r2SCAN + a Boltzmann-Landauer line model predicts that a polycrystalline fcc Rh interconnect line with no liner (trench twice as deep as wide, 295 K, diffuse walls, grains as long as the conductor is wide) (remark: not checked against measurements; some of the line model's inputs missed their lab checks; the functionals differ widely on the bulk resistivity) has a ρ_total at 8 nm trench width of 12.6 μΩ·cm, a ρ_total at 10 nm trench width of 11.0 μΩ·cm, a ρ_total at 15 nm trench width of 8.76 μΩ·cm, a ρ_total at 20 nm trench width of 7.67 μΩ·cm and a ρ_total at 50 nm trench width of 5.74 μΩ·cm. r2SCAN + a Boltzmann-Landauer line model gives a polycrystalline bcc W interconnect line with no liner (AR = 2 (depth/width), T = 295 K, fully diffuse walls (p = 0), grain size equal to line width) (remark: not checked against measurements; some of the line model's inputs missed their lab checks) a ρ_total at 8 nm trench width of 32.1 μΩ·cm, a ρ_total at 10 nm trench width of 26.6 μΩ·cm, a ρ_total at 15 nm trench width of 19.4 μΩ·cm, a ρ_total at 20 nm trench width of 15.7 μΩ·cm and a ρ_total at 50 nm trench width of 9.17 μΩ·cm. r2SCAN + a Boltzmann-Landauer line model predicts that a polycrystalline fluorite NiSi2 interconnect line with no liner (trench twice as deep as wide, 295 K, diffuse walls, grains as long as the conductor is wide) (remark: not checked against measurements; some of the line model's inputs missed their lab checks; the grain boundaries' resistance may not be converged) has a ρ_total at 8 nm trench width of 74.1 μΩ·cm, a ρ_total at 10 nm trench width of 61.5 μΩ·cm, a ρ_total at 15 nm trench width of 44.8 μΩ·cm, a ρ_total at 20 nm trench width of 36.4 μΩ·cm and a ρ_total at 50 nm trench width of 21.3 μΩ·cm.